{"formula": "MnPt3Ni12", "sg": "P4/mmm", "xc": "DFT (r2SCAN)", "density of states within about 0.4 eV of the Fermi level [states/eV per atom]": 0.986, "spin polarisation near the Fermi level [%]": -65.84, "largest spin moment on one atom [μB]": 3.699}
{"formula": "Cd6SnS3Se4", "sg": "Cm", "case": "+2% biaxial strain in the (001) plane, other dimensions held", "xc": "DFT (PBEsol)", "density of states within about 0.4 eV of the Fermi level [states/eV per atom]": 0.086, "energy relative to the unstrained cell [meV/atom]": 7.660, "mean in-plane stress, positive in tension [GPa]": 2.972}